Computed values

Compound & System & Functional & Remark & Lower bound on the orders of magnitude by which uptake is faster on Ru(0001) than on SiO₂ at 150 °C & Lower bound on the orders of magnitude by which uptake is faster on Ru(0001) than on SiO₂ at 250 °C & Upper limit of log10(R_Ru(0001)/R_SiO₂) for uptake at 150 °C & Upper limit of log10(R_Ru(0001)/R_SiO₂) for uptake at 250 °C \\
\hline
bare Ru(0001) as against amorphous SiO₂ with 4.1 × 10¹⁴ OH/cm² & initial uptake of tricarbonyl(trimethylenemethane)ruthenium after the inhibitor (dimethylamino)trimethylsilane (100 Pa; a full layer wherever it stays), under 10 Pa of precursor & transition-state theory on optB88-vdW//r²SCAN+rVV10 (no better than guessing on published processes) & r2SCAN+rVV10 missed its lab check on sticking probabilities; first steps on ideal surfaces, not a film's selectivity; one patch of a glass that a learned potential made; the limits are for a further step that takes 1 s or no time; the reference surface relaxed to a lower form; the slab has a lower form; this approach missed its lab check on selectivity; uptake on Ru(0001) is rough; uptake on SiO2 is rough & 17.7 & 14.3 & 22.2 & 19.0 \\